{"formula": "the bcc Mo(110) / about 10 Å of melt-quenched MoO2 / bcc Mo(110) junction", "case": "the lowest in energy of 3 small samples, listed from the bottom up, close-packed rows parallel", "xc": "r²SCAN", "remark": "this method missed its lab check; a learned potential made the glass; the film has reacted with the leads", "rigid work of separation (at the weakest rigid cut) [J/m²]": 2.99, "relaxed work of separation (at the weakest rigid cut) [J/m²]": 1.09, "rigid work of separation (between the lower Mo and the MoO2) [J/m²]": 7.33, "rigid work of separation (between the MoO2 and the upper Mo) [J/m²]": 6.39}